DFT results

formula	system	method	calculated band gap [eV]
natroxalate (NaCO2)	(001)-oriented surface, thickness t = 15.6 Å	DFT-r2SCAN	0.00
Bi$_2$BrCl$_5$	nanosheet	HSE06@PBE	4.19